Calculations on a (010)-oriented surface of SrMg5In6 intermetallic (Cmmm) (21.2 Å thick) with LDA (remark: doubtful: it includes the strain energy of another functional's geometry) yield a surface energy σ of 0.84 J m-2. With MS-B86bl, we obtain for the (100) surface of Ruddlesden-Popper Sr2TiO4 (I4/mmm) (9.7 Å film) (remark: doubtful: it includes the strain energy of another functional's geometry) a surface energy σ of 0.93 J m-2.